First-principles data

HISS run on vacant In site close to the coherent, pseudomorphic In0.5Ga0.5As/InP(001) interface, 5.1 Å from the interface 1 plane, in In0.5Ga0.5As, coordinated to 4 As (remark: one site in one model; one charge is only metastable; the defect moves or rebonds away from this site; not converged with the cell's size; the same calculation in HSE06 missed its lab check) finished: transition level above valence band of In0.5Ga0.5As (+1/0) = 1.06 eV
TASK run on interface-adjacent As vacancy in the Al2O3/In0.5Ga0.5As(001) heterostructure with a cation-terminated In0.5Ga0.5As surface, depth 2.0 Å into In0.5Ga0.5As from interface 1 (top cation-terminated In0.5Ga0.5As(001)/Al2O3 interface), bonded to 2 Ga and 2 In (remark: one site in one model; one charge is only metastable; includes a wider rearrangement of the stack; not converged with the cell's size; the same calculation in HSE06 missed its lab check) finished: transition level above valence band of In0.5Ga0.5As (-1/-3) = 1.62 eV, transition level above valence band of In0.5Ga0.5As (-2/-3) = 1.24 eV